r2SCAN gives the 193Ir Mössbauer spectrum of SrMgIrO6 (space group P312) a δIS (Ir, rel. to Ir metal) of 2.42 mm/s. r2SCAN predicts that the 193Ir Mössbauer effect in Hf₃RhIr₂Al₃ (space group P-62m) has a δIS (Ir, rel. to Ir metal) of 1.82 mm/s.